dissociation of adsorbed CCCC into adsorbed CCC and adsorbed C on the Si-terminated (112) surface of tetragonal MoSi2 was studied in harmonic transition-state theory on optB88-vdW//rev-vdW-DF2 (remark: the same calculation in rev-vdW-DF2 missed its lab check on barriers), where its lg(k_fwd/s⁻¹) at 200 °C equals -3.8, its lg(k_fwd/s⁻¹) at 300 °C equals -0.7 and its lg(k_fwd/s⁻¹) at 400 °C equals 1.5.